Calculated properties

Q: What does HSE06 on r²SCAN geometries give for an O atom (neighbours Ga at 1.80 Å (which has 4 O), Ga at 1.92 Å (5 O), In at 2.05 Å (6 O); 3.41 Å from the defect) at an O vacancy (charge +2; the missing O was bonded to 2 Ga and 1 Zn; nearest metals Ga at 2.3 Å, Zn at 2.6 Å, Ga at 3.0 Å, Ga at 3.4 Å and Zn at 3.4 Å) in amorphous InGaZnO4 (remark: such values missed their lab check; a learned potential made the glass)?
A: The quadrupole coupling C_Q of ¹⁷O is 4.76 MHz and the field-gradient asymmetry η is 0.25.